DFT results

C-on-O substitutional defect near the amorphous Al₂O₃/amorphous InGaZnO₄ heterointerface (depth in a-InGaZnO₄ = 1.2 Å, relative to interface 1) was studied in TASK (remark: one site in one model; one charge is only metastable; the glass itself may hold the carrier; its depth differs with its charge; the same calculation in HSE06 missed its lab check), where its (-1/-2) charge transition level above the VBM of amorphous InGaZnO₄ equals 3.04 eV. Within hybrid DFT (HSE06), O interstitial near the amorphous SiO₂/amorphous InGaZnO₄ interface (1.1 Å from interface 2 in a-InGaZnO₄, bonded to 3 In for q = +2 and to 1 Ga + 2 Zn for q = -2) (remark: one site in one model; the glass itself may hold the carrier; the defect moves or rebonds away from this site; not converged with the cell's size; this method missed its lab check) is found to have a (+2/+1) charge transition level above the VBM of amorphous InGaZnO₄ of 0.68 eV, a thermodynamic transition level (+2/+1), energy below the conduction band minimum of amorphous InGaZnO₄ of 1.95 eV, a (+2/+1) charge transition level above the VBM of amorphous SiO₂ of 1.84 eV, a thermodynamic transition level (+2/+1), energy below the conduction band minimum of amorphous SiO₂ of 5.63 eV, a (0/-2) charge transition level above the VBM of amorphous InGaZnO₄ of 1.90 eV and a thermodynamic transition level (0/-2), energy below the conduction band minimum of amorphous InGaZnO₄ of 0.72 eV.